DFT results

tetragonal HgHfF6 [I4/m, tetragonal] by HSE06 => theoretical band gap 5.82 eV